Calculated properties

lanthanum interstitial in amorphous CaMgSi2O6, net charge +1, mean of per-cell minimum-energy sites / DFT (r2SCAN) (remark: this method missed its lab check; a learned potential made the glass) / first-neighbour distance of the La atom: 2.25 Å